First-principles data

Calculations on PbSe (lead selenide) (space group R3m, #160) with MN12-SX yield a calculated lowest direct band-gap energy E_dir of 2.344 eV. Experiment gives PbSe (rocksalt, Fm-3m) a smallest direct gap of 0.29 eV (300 K).
With r2SCAN, we obtain for Na2ZnSnSTe3 (space group Cm) (on the lattice of Ag2ZnSnSTe3) (remark: without LO-TO splitting) a maximum zone-center phonon frequency (no LO-TO splitting) of 338 1/cm.
With r2SCAN, we obtain for Hg3Te2I2 (space group I2_13, #199) a ΔHf of -0.4 eV/atom.
With vdW-DF, we obtain for Al3TiRh4 (space group P4/mmm, #123) (remark: doubtful: it includes the strain energy of another functional's geometry) a ΔHf of -1.0 eV/atom.
Calculations on EuSc2O4I (space group P4/mmm, #123) with PBEsol yield a density of 5.623 g/cm^3, an avg. NN distance rNN of 2.263 Å, a lattice parameter a of 3.788 Å, a lattice parameter c of 8.907 Å and a ⟨dNN⟩ (Sc site, 4-fold coordination) of 2.035 Å.
Calculations on monoclinic hafnium molybdate (space group C2/c, #15) (biaxially strained by +1% in the (001) plane) with DD-r2SCANH+SOC yield a calculated lowest direct band-gap energy E_dir of 5.431 eV.
With PET-OMat-S (machine-learned potential), we obtain for Ti2RuSi2 (space group Immm, #71) a ΔHf of -0.7 eV/atom.
With PET-OMat-S (machine-learned potential), we obtain for In4GaAsSb4 (space group Imm2) (+1.2% biaxial strain in the (001) plane) an elastic strain energy of 1.629 meV atom⁻¹ and an average in-plane stress (σxx + σyy)/2 (tensile > 0) of 0.639 GPa.